Al2Te2Se (space group Cmc2_1), Zn(Al); r2SCAN+rVV10, against HSE06's band edges; Zn's acceptor level above the valence-band top 0.46 eV; defect's deepest level, from the nearer band edge 0.46 eV